Compound  Symmetry  System  Functional  Work function [eV]
Na6LiBa2  P-3m1, trigonal  (02-21) face  r2SCAN+rVV10  2.72
RuIn2  P4/mmm  (111) surface  r²SCAN  4.44
Li2Mg2Ag5  P-1, triclinic  (10-2) face  r²SCAN  3.93
TiV3C  Pnma, orthorhombic  (101) face  r²SCAN  3.71